Simulation summary

β-CoGa, [111] axis strained uniaxially by -0.8% | DFT (r2SCAN) | density of states N(E) averaged over approximately E$_F$ ± 0.2 eV: 0.514 states/eV per atom | Fermi-surface average of v$_F$: 2.632 10⁵ m/s | strain energy: 0.170 meV per atom | σ (uniaxial, tension positive): -2.586 GPa
NbCrN2 [Pmm2], +2.4% uniaxial strain along [001] | WC | density of states N(E) averaged over approximately E$_F$ ± 0.2 eV: 0.483 states/eV per atom | Fermi-surface average of v$_F$: 2.546 10⁵ m/s | strain energy: 9.348 meV per atom | σ (uniaxial, tension positive): 13.12 GPa
Cu2 Nb1 [P6$_4$22, #181], at p = 4.5 GPa | DFT-PBEsol | density of states N(E) averaged over approximately E$_F$ ± 0.2 eV: 0.654 states/eV per atom
TiSi (titanium monosilicide) [Cmmm, #65], [001] axis strained uniaxially by +2% | DFT-PBE | density of states N(E) averaged over approximately E$_F$ ± 0.2 eV: 0.559 states/eV per atom | Fermi-surface average of v$_F$: 4.680 10⁵ m/s
K1 O2 S1 Sb1 [P4mm, #99] | r²SCAN+D3(BJ) (remark: doubtful) | density of states N(E) averaged over approximately E$_F$ ± 0.2 eV: 0.218 states/eV per atom
Bi1 S4 V1 [P$\bar{6}$m2, #187] | DFT-PBE | density of states N(E) averaged over approximately E$_F$ ± 0.2 eV: 0.686 states/eV per atom | spin polarisation of the electronic states near the Fermi level: -19.04 % | maximum atom-resolved spin moment: 0.840 Bohr magnetons
Hf1 O4 W1 [Cmmm, #65], ε$_{biax}$ = +2.4% in the (001) plane, all other strains zero | WC | density of states N(E) averaged over approximately E$_F$ ± 0.2 eV: 0.784 states/eV per atom
Cl6 Cu1 Dy1 Tl2 [Fm$\bar{3}$m, #225], lattice fixed to that of Cs$_2$DyCuCl$_6$ | DFT (r2SCAN) | density of states N(E) averaged over approximately E$_F$ ± 0.2 eV: 0.769 states/eV per atom | spin polarisation of the electronic states near the Fermi level: -100 % | maximum atom-resolved spin moment: 4.667 Bohr magnetons
As1 Cu1 Zn1 [F$\bar{4}$3m, #216] | PBE+D3 | density of states N(E) averaged over approximately E$_F$ ± 0.2 eV: 0.115 states/eV per atom
Nb1 O6 Sb1 Sn2 [Pmm2, #25] | DFT (LDA) | density of states N(E) averaged over approximately E$_F$ ± 0.2 eV: 0.244 states/eV per atom
In4AuSb5 [R3m], on the lattice of In4GaSb5 | DFT-PBE | density of states N(E) averaged over approximately E$_F$ ± 0.2 eV: 0.438 states/eV per atom
Mo1 Re1 S8 V2, two-dimensional crystal, ε$_{yy}$ = +4.5%, other strain components zero, y in-plane and ⊥ shortest lattice vector | DFT (r2SCAN) | density of states N(E) averaged over approximately E$_F$ ± 0.2 eV: 0.299 states/eV per atom
Nb2Cu [P4/mmm] | PW91 | density of states N(E) averaged over approximately E$_F$ ± 0.2 eV: 0.744 states/eV per atom | Fermi-surface average of v$_F$: 4.255 10⁵ m/s
Ca4SnBi [P4mm] | DFT-PBE | density of states N(E) averaged over approximately E$_F$ ± 0.2 eV: 0.750 states/eV per atom
Re1 S3 Te1 Zr1 [P3m1, #156] | optB88-vdW | density of states N(E) averaged over approximately E$_F$ ± 0.2 eV: 0.893 states/eV per atom
C3 Hf2 N1 Zr2 [R3m, #160], [0001] axis strained uniaxially by -0.75% | DFT-PBE | density of states N(E) averaged over approximately E$_F$ ± 0.2 eV: 0.154 states/eV per atom | strain energy: 0.937 meV per atom | σ (uniaxial, tension positive): -3.137 GPa
Ni2Al5 [I4/mmm], -1.2% uniaxial strain along [110] | r²SCAN+rVV10 | density of states N(E) averaged over approximately E$_F$ ± 0.2 eV: 0.304 states/eV per atom
C4 Si3 Ta1 [P3m1, #156] | GFN1-xTB (tight binding) | density of states N(E) averaged over approximately E$_F$ ± 0.2 eV: 0.361 states/eV per atom | G$_H$: 91.53 GPa | isotropic Young's modulus in the Voigt–Reuss–Hill (VRH) scheme: 234.8 GPa | elastic stiffness constant C$_{11}$: 332.0 GPa | elastic stiffness constant C$_{12}$: 121.1 GPa | elastic stiffness constant C$_{13}$: 86.31 GPa
rock-salt zirconium nitride [Fm$\bar{3}$m, #225] | AM05 | density of states N(E) averaged over approximately E$_F$ ± 0.2 eV: 0.319 states/eV per atom | Fermi-surface average of v$_F$: 10.62 10⁵ m/s
FeIr2Ni4Ge [P4/mmm], -1.5% biaxial strain in the (100) plane, other dimensions held | DFT-PBE | density of states N(E) averaged over approximately E$_F$ ± 0.2 eV: 0.810 states/eV per atom | spin polarisation of the electronic states near the Fermi level: -16.13 % | maximum atom-resolved spin moment: 2.817 Bohr magnetons | strain energy: 9.356 meV per atom | average of the two in-plane principal stresses (tension taken as positive): -8.337 GPa
Fe1 Ni6 Pt1 [P4/mmm, #123], [100] axis strained uniaxially by +3% | DFT-PBEsol | density of states N(E) averaged over approximately E$_F$ ± 0.2 eV: 1.270 states/eV per atom | spin polarisation of the electronic states near the Fermi level: -62.19 % | maximum atom-resolved spin moment: 2.803 Bohr magnetons | strain energy: 5.549 meV per atom | σ (uniaxial, tension positive): 5.453 GPa
Au6 C1 Si2 [P$\bar{6}$2m, #189], at p = 8 GPa | PBE+D3 | density of states N(E) averaged over approximately E$_F$ ± 0.2 eV: 0.389 states/eV per atom
ordered TiGa$_{0.75}$Al$_{0.25}$ [Pmmm, #47] | rev-vdW-DF2 | density of states N(E) averaged over approximately E$_F$ ± 0.2 eV: 0.760 states/eV per atom
Al2 Cd1 Pd1 [Fm$\bar{3}$m, #225] | DFT-PBEsol | density of states N(E) averaged over approximately E$_F$ ± 0.2 eV: 0.526 states/eV per atom | Fermi-surface average of v$_F$: 7.080 10⁵ m/s
Ga2 Ge1 Te4 [I$\bar{4}$m2, #119] | DFT-PBEsol | density of states N(E) averaged over approximately E$_F$ ± 0.2 eV: 0.539 states/eV per atom
Co3 La1 Pb2 [P6/mmm, #191], at p = 3 GPa | DFT-PBEsol (remark: doubtful) | density of states N(E) averaged over approximately E$_F$ ± 0.2 eV: 0.627 states/eV per atom
Sr2AsVO6 [P4/mmm], on the lattice of Sr2SbVO6 | DFT-PBEsol | density of states N(E) averaged over approximately E$_F$ ± 0.2 eV: 0.338 states/eV per atom | spin polarisation of the electronic states near the Fermi level: 64.30 % | maximum atom-resolved spin moment: 0.551 Bohr magnetons
Pt1 S4 Ta1 [P2/m, #10] | DFT (LDA) | density of states N(E) averaged over approximately E$_F$ ± 0.2 eV: 0.553 states/eV per atom
VNbO4 [Cmmm], +1% biaxial strain in the (100) plane | AM05 | density of states N(E) averaged over approximately E$_F$ ± 0.2 eV: 0.644 states/eV per atom | spin polarisation of the electronic states near the Fermi level: 86.95 % | maximum atom-resolved spin moment: 1.614 Bohr magnetons
TiGePTe2, sheet, +1% biaxial strain in its plane | DFT-PBEsol | density of states N(E) averaged over approximately E$_F$ ± 0.2 eV: 0.435 states/eV per atom | strain energy: 1.296 meV per atom | average in-plane stress (tensile positive): 1.011 N/m
Ge2 Sb1 Sc1 Te2 [P4mm, #99], under biaxial strain of +1% in the (001) plane | DFT-PBE (remark: doubtful) | density of states N(E) averaged over approximately E$_F$ ± 0.2 eV: 0.503 states/eV per atom
Ag1 Cu1 La1 [P$\bar{6}$m2, #187] | DFT (LDA) | density of states N(E) averaged over approximately E$_F$ ± 0.2 eV: 0.707 states/eV per atom | Fermi-surface average of v$_F$: 4.883 10⁵ m/s